DFT results

When Sn$_2$OClF (Cmme) is calculated with r²SCAN, the density of states effective mass for electrons is 0.36 m_0, the effective density of states in the conduction band at 300 K is 5.4e+18 per cm³, the gap to the next-higher conduction band is 0.62 eV, the hole mass is 1.5 m_0, the density-of-states mass m$_d$* for holes is 4.8 m_0 and the N$_v$ at 300 K is 2.7e+20 per cm³.
We ran r²SCAN on Cu2GaAsSe4 (I-42m) and found that its density of states effective mass for electrons is 0.75 m_0, its effective density of states in the conduction band at 300 K is 1.6e+19 per cm³, its gap to the next-higher conduction band is 0.80 eV, its hole mass is 0.71 m_0, its density-of-states mass m$_d$* for holes is 1.8 m_0 and its N$_v$ at 300 K is 6.2e+19 per cm³.
When BaZn3ScGaO7 (P63mc) is calculated with r²SCAN, the density of states effective mass for electrons is 0.35 m_0, the effective density of states in the conduction band at 300 K is 5.2e+18 per cm³, the gap to the next-higher conduction band is 1.51 eV, the hole mass is 3.2 m_0, the density-of-states mass m$_d$* for holes is 7.4 m_0 and the N$_v$ at 300 K is 5.1e+20 per cm³.
We ran r2SCAN+rVV10 on Sr$_2$Ca$_3$Sb$_4$ (P2$_1$/c) and found that its density of states effective mass for electrons is 6.3 m_0, its effective density of states in the conduction band at 300 K is 4e+20 per cm³, its gap to the next-higher conduction band is 0.00 eV, its hole mass is 0.69 m_0, its density-of-states mass m$_d$* for holes is 1.1 m_0 and its N$_v$ at 300 K is 3e+19 per cm³.
When Ag$_2$VCl$_5$ (Imm2) is calculated with r2SCAN+U+rVV10, the density of states effective mass for electrons is 13 m_0, the effective density of states in the conduction band at 300 K is 1.1e+21 per cm³, the ΔE to next CB (same spin) is 1.09 eV, the hole mass is 6.0 m_0, the density-of-states mass m$_d$* for holes is 8.3 m_0 and the N$_v$ at 300 K is 6e+20 per cm³.
We ran r²SCAN on BaGe$_2$P$_2$ (P4$_2$mc) and found that its density of states effective mass for electrons is 0.89 m_0, its effective density of states in the conduction band at 300 K is 2.1e+19 per cm³, its gap to the next-higher conduction band is 0.32 eV, its hole mass is 0.38 m_0, its density-of-states mass m$_d$* for holes is 0.36 m_0 and its N$_v$ at 300 K is 5.4e+18 per cm³.
When C$_{20}$H$_{18}$N$_8$NiS$_4$ (P$\bar{1}$) is calculated with r2SCAN+rVV10, the density of states effective mass for electrons is 9.0 m_0, the effective density of states in the conduction band at 300 K is 6.8e+20 per cm³, the gap to the next-higher conduction band is 0.10 eV, the hole mass is 10 m_0, the density-of-states mass m$_d$* for holes is 11 m_0 and the N$_v$ at 300 K is 9.8e+20 per cm³.
We ran r²SCAN on Sr$_2$ScAlO$_5$ (Ima2) and found that its density of states effective mass for electrons is 0.56 m_0, its effective density of states in the conduction band at 300 K is 1e+19 per cm³, its gap to the next-higher conduction band is 0.60 eV, its hole mass is 0.99 m_0, its density-of-states mass m$_d$* for holes is 2.3 m_0 and its N$_v$ at 300 K is 8.6e+19 per cm³.
We ran r²SCAN on Li$_5$CuF$_8$ (R$\bar{3}$m) and found that its density of states effective mass for electrons is 5.7 m_0, its effective density of states in the conduction band at 300 K is 3.4e+20 per cm³, its ΔE to next CB (same spin) is 0.08 eV, its hole mass is 6.3 m_0, its density-of-states mass m$_d$* for holes is 8.8 m_0 and its N$_v$ at 300 K is 6.5e+20 per cm³.
We ran r²SCAN on CsLiCeO$_3$ (Cmcm) and found that its density of states effective mass for electrons is 18 m_0, its effective density of states in the conduction band at 300 K is 1.9e+21 per cm³, its gap to the next-higher conduction band is 0.00 eV, its hole mass is 1.9 m_0, its density-of-states mass m$_d$* for holes is 5.3 m_0 and its N$_v$ at 300 K is 3e+20 per cm³.
We ran r2SCAN+rVV10 on RbVS$_3$ (Cmc2$_1$) and found that its density of states effective mass for electrons is 5.3 m_0, its effective density of states in the conduction band at 300 K is 3.1e+20 per cm³, its gap to the next-higher conduction band is 0.00 eV, its hole mass is 2.0 m_0, its density-of-states mass m$_d$* for holes is 2.8 m_0 and its N$_v$ at 300 K is 1.2e+20 per cm³.
When Sr$_3$SiP$_4$ (Pnma) is calculated with r²SCAN, the density of states effective mass for electrons is 3.3 m_0, the effective density of states in the conduction band at 300 K is 1.5e+20 per cm³, the gap to the next-higher conduction band is 0.00 eV, the hole mass is 0.67 m_0, the density-of-states mass m$_d$* for holes is 1.6 m_0 and the N$_v$ at 300 K is 5.2e+19 per cm³.